Computed values

With r2SCAN, we obtain for a Hf atom occupying a Ta lattice site in CrB-type tantalum monoboride (site fraction 1/14) an energy of substitution of 0.06 eV.
Calculations on Pd$_{8}$SSe$_{7}$ (P1) with r2SCAN yield a formation enthalpy of -0.40 eV atom⁻¹.